With r2SCAN+rVV10, we obtain for Ca2SeS (I-42d) a bulk modulus B_0 of 39 GPa. Calculations on K2Ca6Si4O15 (P2/c) with r²SCAN yield a shear modulus μ of 60 GPa and a Young's modulus of 149 GPa. With B3LYP, we obtain for BiIn7Ga24O48 (Cm) a volumetric mass density of 5.79 g/cm³ and a ΔE vs. competing phases of 100 meV atom⁻¹. With a learned potential, on slabs that it relaxed and DFT didn't, we obtain for Y3Si6N11 (P4bm) a mean surface energy γ of the equilibrium morphology (slabs relaxed by ML force field, not by DFT) of 2.37 J m⁻², a fractional contribution of the dominant facet family to the Wulff surface area, using MLFF-relaxed rather than DFT-relaxed slabs of 49 %, an equilibrium crystal shape (ECS) flatness (slabs relaxed by ML potential, not DFT) of 1.254, a Wulff shape elongation (MLIP-relaxed slabs, no DFT relaxation) of 1 and a Wulff shape sphericity (MLIP-relaxed slabs, no DFT relaxation) of 0.95. Calculations on AgMgGaTe3 (Cm) with HSE yield a computed direct band gap of 1.05 eV and a computed electronic band gap E_g with SOC included of 0.93 eV. With r2SCAN+rVV10, we obtain for LaAgTe2 (P2/m) a mean atomic volume of 33.4 Å3/atom. Calculations on Ga7Te10 (R32) with DD-r2SCANH with spin-orbit coupling yield a computed bandgap energy of 1.65 eV. With the study of adsorption in HSE06 (starting from r2SCAN+rVV10's structures), we obtain for the (001) Ag3BiSe4 surface (C2/m) (remark: on one of two sides that nearly tie) a hybrid-DFT (HSE06) adsorption energy for *O of 1.99 eV and a HSE06 adsorption energy difference ΔE_O* − ΔE_S* of 1.83 eV. Calculations on the (01-12) BiNi2InO6 surface (R3) with r²SCAN yield a surface energy per unit area of 1.04 J m⁻². Calculations on the (10-14) Mg2BiN surface (R-3m) with r²SCAN yield a work function φ of 3.85 eV. Calculations on the (20-21) CeAl2Ge2 surface (P-3m1) with r2SCAN+rVV10 yield a surface energy per unit area of 1.13 J m⁻². Measurements on Sc2S3 (Fddd) find a density of 2.91 g/cm³ (orthorhombic, 298 K) and a cohesive energy of 5.71 eV per atom (heats of formation). With r²SCAN, we obtain for discandium trisulfide (Sc2S3) (Fddd) a volumetric mass density of 2.89 g/cm³, a ΔE vs. competing phases of -126 meV atom⁻¹ and an E_coh per atom of 5.58 eV/atom. With r²SCAN, we obtain for the (001) SrPd2Si2 surface (I4/mmm) a surface energy per unit area of 1.14 J m⁻². With HSE, we obtain for Nb8Mo7SbO32 (Fmm2) a volumetric mass density of 5.92 g/cm³ and a ΔE vs. competing phases of 67 meV atom⁻¹. Calculations on Sr3(BO3)2 (R-3c) with r2SCAN+rVV10 yield a shear modulus μ of 32 GPa and a Young's modulus of 87 GPa. Calculations on La3B6C2N (C2/m) with r²SCAN yield a shear modulus μ of 110 GPa and a Young's modulus of 265 GPa. With r²SCAN, we obtain for Cu3In2 (P-3m1) an E_f of 0.00 eV/atom. With r2SCAN with spin-orbit coupling, we obtain for FeSi-type ruthenium monosilicide (P2_13) (temperature: 300, doping: 20) an electron conductivity effective mass m*_c (n = 10²⁰ cm⁻³, T = 300 K) of 1.62 m_0, a doping-optimized n-type power factor at room temperature for a 10 fs scattering time of 62.2 μW/(cm K²), an n-type PF_max (best axis, 300 K, τ = 10 fs) of 62.2 μW/(cm K²), a hole m*_cond at p = 10²⁰ cm⁻³ and 300 K of 2.05 m_0, a p-type power factor maximised over carrier concentration at room temperature for a 10 fs scattering time of 20.3 μW/(cm K²) and a p-type PF_max (best axis, 300 K, τ = 10 fs) of 20.3 μW/(cm K²). Calculations on cubic antiperovskite MgNi3C with GGA-PBEsol yield a mean atomic volume of 10.7 Å3/atom. With r²SCAN, we obtain for a hydrogen interstitial in Ta4Nb2C5 (C2/m) a single-atom hydrogen binding energy in the host of -0.15 eV, a ΔV on adding one H atom of 0.0 Å^3 and a Δμ_tot of the cell upon incorporation of a single H atom of 0.00 Bohr magnetons. Calculations on AgSn2Se3 (C2/m) with r2SCAN+rVV10 yield a shear modulus μ of 22 GPa and a Young's modulus of 58 GPa. With r²SCAN, we obtain for Ba2Pd3In5 (Ibam) a volumetric mass density of 7.45 g/cm³, a ΔE vs. competing phases of 32 meV atom⁻¹, an E_coh per atom of 3.47 eV/atom and a DOS at E_F of 0.56 per eV per atom. With r²SCAN, we obtain for the (100) CdSiN2 surface (Pna2_1) a surface energy per unit area of 1.72 J m⁻². With r²SCAN, we obtain for a neutral iridium vacancy in TaMnIr2 (I4/mmm) a vacancy-induced change in total magnetic moment of 0.00 Bohr magnetons.